Crystal, Symmetry, Method, Remark, Magnetic moment [μB/atom]
Zn11SiSb10, "P1, #1", DFT (r2SCAN), -, 0.0
Mg2Cu2SnGe, "P-4m2, #115", r2SCAN+rVV10, -, 0.0
CdGe7P2, "I-4m2, #119", r2SCANh, -, 0.0
Cu3Ga2RhO6, "P63/mcm, #193", r2SCAN+U, -, 0.0
Cu3VSeS3, Cmc21, r2SCAN+rVV10, -, 0.0
In2PbSn2, "Cmcm, #63", DFT (r2SCAN), -, 0.0
Ni2BeSi, "Fm-3m, #225", DFT (r2SCAN), -, 0.0
Sr2HgSbO6, "C2/m, #12", r2SCAN+rVV10, the magnetic order is undecided, 0.0
Mg4Zn5V6O24, "I-4, #82", hybrid DFT (HSE06), -, 0.0
Mg4Ta3Au5, "P4/mmm, #123", DFT (r2SCAN), -, 0.0
ScRu2Ge, Fm-3m, DFT (r2SCAN), -, 0.0
InTaSe2, "P-6m2, #187", DFT (r2SCAN), -, 0.0